Calculated properties

Calculations on neutral Rh on the Cu site (RhCu) (site 1 of 3) in Mg4RhCu3 (P4/mmm, No. 123) (supercell size: 32 atoms, reference: pure elements) with PBEsol yield a formation energy E_f of -0.91 eV.
Calculations on a neutral vacant Ac site (VAc) in K2AcLaS4 (P2/m, No. 10) (supercell size: 32 atoms, reference: pure elements) with MACE-MPA-0 (machine-learned potential) yield a formation energy E_f of 8.60 eV.